Computed values

orthorhombic VTiPb$_{2}$S$_{6}$ (Pmm2), ε$_{biax}$ = +0.8% in the (001) plane; LDA; density of states at the Fermi level: 0.329 states/eV per atom; spin polarisation near the Fermi level: 73.42 %; largest spin moment on one atom: 0.687 μB; energy relative to the unstrained cell: 0.436 meV/atom; mean in-plane stress, positive in tension: 0.422 GPa
rhombohedral CuAu$_{4}$ (R$\bar{3}$m); PET-MAD-S 1.6 (machine-learned potential); volume: 17 Å³ per atom
monoclinic Al$_{2}$Ga$_{2}$SiO$_{8}$ (C2/m); PBEsol; lowest optical phonon at the zone centre (negative if imaginary): 156.5 cm⁻¹; mean electronic relative permittivity: 3.421; long-wavelength refractive index (mean over directions): 1.850
trigonal GeCSi$_{2}$O$_{8}$ (P3), external pressure of 10 GPa; PBE; mean electron effective mass: 0.74 electron masses